Calculated properties

* CaHfH6 [R-3m]: PW91 density of states within about 0.2 eV of the Fermi level 0.055 states/eV per atom
* β-NaFeO2-type InLiSe2: HSE06@PBE calculated smallest direct gap 2.549 eV [lab value: band gap 2.86 eV (orthorhombic, direct)]